Tc on Ga's site in beta-Ga2O3 [C2/m] (charge +1, spin 3/2, on the Ga site with 6 O at a mean 2.00 Å, about Cs symmetry, nucleus: Ga with 4 O at 1.82 to 1.89 Å, 3.36 Å from the atom with the most spin) was studied in HSE06, where its ⁶⁹Ga quadrupolar coupling constant C_Q equals 19.7 MHz, its EFG asymmetry parameter η equals 0.09, its atomic spin population (Voronoi partitioning) equals 0.004 electrons, its local s-channel spin population (PAW-sphere projection) equals 0.002 electrons, its p contribution to the site's PAW-sphere spin magnetisation equals 0.003 electrons and its d contribution to the site's PAW-sphere spin magnetisation equals 0.001 electrons.